Simulation summary

[r2SCAN+rVV10] PdAu2Si2Se6 (Pbam), temperature: 300: c-axis phonon thermal conductivity κph at T = 300 K (Boltzmann transport equation, r²SCAN meta-GGA) = 3.55 W/m-K